DFT results

α-cristobalite SiO<sub>2</sub>(101) with a single-silanol density of 4.9 nm⁻², band of the O-H stretch of hydrogen-bonded OH bonded to Si (one mode per cell) at the reacting site after the step Hf-O-H* + SiMe3(NMe2) → Hf-O-SiMe3* + HNMe2 (earlier: HfCl4 binds at O-H and loses Cl as HCl, then H2O replaces the grafted group's Cl with OH, releasing HCl (three times)), 1.6 nm² cell
functional: GGA-PBEsol
remark: not checked against measurements; another conformer than in r2SCAN+rVV10; a dipole slope is far from the other methods'; the product may have lower forms
IR intensity per cell with the field normal to the surface: 210 km/mol